compound	system	method	remark	result
the reaction Ru(CH3C(O)CC(CH3)O)(acac)2* → Ru(acac)2* + CH3C(O)CC(CH3)O* on Al-terminated RuAl(100)	acac: acetylacetonate	RPBE//rev-vdW-DF2	this method puts whole depositions too far uphill; close to its periodic image, so may depend on the cell's size	reaction energy (each species adsorbed separately) -2.50 eV
methylated amorphous SiO2 (a model of SiOCH), with 2.8 Si-CH3 and 1.4 OH per nm², carrying the product of C-H* + RuO4 → C-(RuO4·H)*	reaction RuO2(OH)(μ-O)* + H2 → RuHO2(μ-O)* + H2O, cell footprint 1.45 nm²	optB88-vdW//r2SCAN+rVV10	not checked against measurements; one patch of a glass that a learned potential made; the gaseous product is hardly bound there; the slab may have a lower form	reaction energy (from the separated reactants to the adsorbed products) 0.36 eV
the reaction C2H5* → CH3CH* + H* on Si-terminated IrSi(011) (axes b < a < c)	-	optB88-vdW//rev-vdW-DF2	not checked against measurements	reaction energy (each species adsorbed separately) 0.68 eV
breakdown of CHCCHCCHCO already adsorbed on ruthenium (0001) into CHCCHCCH* and CO*	-	optB88-vdW//rev-vdW-DF2	not checked against measurements	reaction energy (each species adsorbed separately) -0.19 eV